Computed values

compound; case; theory; remark; Fermi level above the 4H-SiC VBM at which charge states 0 and -1 have equal formation energy [eV]
La on Si's site near the interface of nitrided SiO2 on the polar faces of 4H-SiC; depth 2.9 Å into 4H-SiC measured from interface 1, the (0001) Si face of 4H-SiC facing nitrided SiO2; TASK; one site in one model; 0.77
interstitial C defect in the near-interface region of an Al2O3/4H-SiC(0001) stack; 0.6 Å into the amorphous Al2O3 from interface 2, the C face, (000-1), of 4H-SiC against Al2O3, bonded to 1 C + 1 O at charge +2, bonded to 1 Al + 1 C + 1 O at charge -4; r²SCAN; "one site in one model; one charge is only metastable; the glass itself may hold the carrier; includes a wider rearrangement of the stack; the same calculation in HSE06 missed its lab check"; 2.45